compound  case  theory  remark  base-10 logarithm of the per-site reverse rate constant in s⁻¹ at 300 °C and unit coverages
the reaction CH3OH* → CH2OH* + H* on Mo(321) precovered with 9.0 CO per nm²  1.11 nm² cell  harmonic transition-state theory on RPBE//rev-vdW-DF2  the layer rearranges into a higher form than its reference, and a lower one may exist; the layer has a lower arrangement that the search missed; the search may have missed a lower arrangement of the layer  2.7
reaction Rh(MeCp)(chd)* + O* → Rh(cyclo[CH2CHCHCHCHCH])(MeCp)* + OH* on Rh(111)  chd: 1,3-cyclohexadiene  harmonic transition-state theory on rev-vdW-DF2  this method missed its lab check on barriers; an adsorbate's ring lies on the surface, and has nearly left its metal  -14.6